At the PBE level, a nanosheet of InI (+0.5% in-plane uniaxial strain perpendicular to the shortest lattice vector) shows an ionization energy of 4.88 eV.
According to revPBE+D3(BJ), a nanosheet of AlGaIn₂Se₆ has an ionization energy of 5.39 eV.
At the PBE level, a nanosheet of ordered Sn₀.₇₅Ge₀.₂₅O shows an ionization energy of 5.35 eV.
At the HSE06 level, a sheet of HfSeTe (+3.6% biaxial strain in its plane) shows an ionization energy of 5.46 eV.
According to HSE06@PBE, a nanosheet of Sb₂S₃ has an ionization energy of 5.84 eV.
According to r2SCAN, a nanosheet of Bi₃SbTe₆ (in-plane strain: -1.2%, biaxial) has an ionization energy of 5.25 eV.
According to HSE06, a nanosheet of SnHgBr₆ has an ionization energy of 7.91 eV.
According to rev-vdW-DF2, a nanosheet of SbNbC₂ (remark: doubtful) has an ionization energy of 6.08 eV.
According to PBEsol, a nanosheet of SbInSe₂Te (in-plane strain: +0.5%, biaxial) (remark: doubtful) has an ionization energy of 5.16 eV.
At the rVV10 level, a nanosheet of ordered As₂S₀.₅Se₂.₅ shows an ionization energy of 5.35 eV.
According to r2SCAN, a nanosheet of MoWS₃Se (ΔL/L_0 = +1.6% along the in-plane direction orthogonal to a shortest lattice vector, other dimensions clamped) (remark: doubtful) has an ionization energy of 5.99 eV.
At the HSE06 level, a nanosheet of SnHfSe₄ (remark: doubtful: the step to a band edge, which was taken from another method's bands, may not hold here) shows an ionization energy of 6.21 eV.
According to rSCAN, a sheet of GaTe has an ionization energy of 5.55 eV.
At the r2SCAN level, a nanosheet of GaSe shows an ionization energy of 6.04 eV.
According to PBE, a nanosheet of WSSe (remark: doubtful) has an ionization energy of 5.81 eV.
At the LDA level, a nanosheet of MoWSe₃Te (remark: doubtful) shows an ionization energy of 5.58 eV.
According to r2SCAN, a nanosheet of Bi₂SSe₂ has an ionization energy of 6.27 eV.
At the HSE06@PBE level, a nanosheet of Pb₅CdO₆ (+0.5% in-plane uniaxial strain perpendicular to the shortest lattice vector) (remark: doubtful) shows an ionization energy of 5.36 eV.
According to PBE, a sheet of ScBiSe2Te (remark: doubtful) has an ionization energy of 5.19 eV.
According to optB86b-vdW, a sheet of SnGeBi4Te8 (remark: doubtful: the k-points may have missed a band edge, or a crossing of bands) has an ionization energy of 5.23 eV.
At the PBE level, a nanosheet of ReNbS₄ shows an ionization energy of 5.73 eV.
According to HSE06, a nanosheet of SnZrS₄ has an ionization energy of 7.24 eV.
According to LDA, a nanosheet of PtSnSe₄ has an ionization energy of 5.63 eV.
According to PBE, a nanosheet of ordered InSe₀.₅S₀.₅ (ε = +4.8% along the shortest lattice translation, zero transverse strain) (remark: doubtful) has an ionization energy of 6.02 eV.
According to PBEsol, a nanosheet of GeBi₂Te₄ (remark: doubtful) has an ionization energy of 5.29 eV.
At the PBEsol level, a nanosheet of MoSe₂ (uniaxial ε = +0.5% along the shortest lattice translation) shows an ionization energy of 5.37 eV.
According to PBE, a sheet of CdAs2SnS6 (on the lattice of CdP2SnS6) has an ionization energy of 5.55 eV.
At the PBE level, a nanosheet of ordered Mo₀.₅W₀.₅S₂ shows an ionization energy of 5.85 eV.
At the PBE level, a nanosheet of BiSbSeTe₂ (in-plane strain: +1%, biaxial) shows an ionization energy of 5.25 eV.
At the PW91 level, a sheet of Hf6S10TeSe (+3% biaxial strain in its plane) shows an ionization energy of 6.17 eV.
At the PBE level, a nanosheet of HfSe₂ shows an ionization energy of 5.57 eV.
At the HSE06 level, a nanosheet of SnCdI₄ (at the lattice parameters of PbSnI₄) shows an ionization energy of 6.57 eV.